Within r²SCAN+U, Li2UBr6 in #12 is found to have a nearest neighbours (Li–Br) of 2.70 Å and a nearest neighbours (U–Br) of 2.79 Å.
Within r2SCAN meta-GGA, CuSnAs in #156 is found to have a colour CIELAB (L*) of 84, a colour CIELAB (a*) of 1, a colour CIELAB (b*) of 1 and a colour CIELAB (C*) of 1.
calcium monocarbide (CaC) in #123 was studied in r2SCAN meta-GGA, where its calculated band gap equals 0.00 eV.
CsPbBr3 in P4/mbm was studied in r²SCAN+rVV10, where its bulk over shear modulus equals 2.77, its longitudinal sound speed equals 2.61 km/s, its transverse sound speed equals 1.29 km/s, its mean sound speed equals 1.45 km/s, its Debye temperature equals 126 K and its minimum lattice thermal conductivity equals 0.25 W/(m K).
BaZnSn in P63/mmc was studied in r2SCAN meta-GGA, where its energy of formation equals -0.64 eV/atom.
Cs3IBr2 in #164 was studied in r²SCAN+SOC, where its valence spin splitting equals 0.00 meV, its valence spin splitting coefficient α equals 0.00 eV Å, its conduction spin splitting equals 0.00 meV and its conduction spin splitting coefficient α equals 0.00 eV Å.
Na2NbOF5 in #8 was studied in r2SCAN meta-GGA, where its volume equals 13.4 Å³/atom.
BaSrYWO6 in P2 was studied in HSE06 hybrid DFT, where its calculated band gap equals 0.97 eV.
C8H8Br2N2O3 in #9 was studied in r²SCAN+SOC, where its r2SCAN gap with the coupling equals 2.66 eV.
Within r2SCAN meta-GGA, Zr2Fe3Sn in P63/mmc is found to have an electrons per atom (filled shells, Zr 4d) of 3.1, a band centre from the Fermi level (filled shells, Zr 4d) of -2.10 eV, an electrons per atom (filled shells, Fe 3d) of 6.8, a band centre from the Fermi level (filled shells, Fe 3d) of -2.38 eV, an electrons per atom (filled shells, Sn 5s) of 1.3 and a band centre from the Fermi level (filled shells, Sn 5s) of -8.53 eV.
RbHI in #12 was studied in r²SCAN+rVV10 shifted to the HSE06 gap, where its onset of direct absorption at 1 per μm equals 5.29 eV, its calculated onset above band gap equals 0.03 eV, its onset of direct absorption at 10 per μm equals 5.57 eV, its direct absorption at 589 nm equals 0.00 per μm and its efficiency of an ideal solar cell 0.5 μm thick by direct absorption equals 0.0 %.
Within r²SCAN shifted to the HSE06 gap, orthorhombic europium trifluoride is found to have an onset of direct absorption at 1 per μm of 5.01 eV, a calculated onset above band gap of 0.03 eV, an onset of direct absorption at 10 per μm of 5.07 eV, a direct absorption at 589 nm of 0.00 per μm and an efficiency of an ideal solar cell 0.5 μm thick by direct absorption of 0.0 %.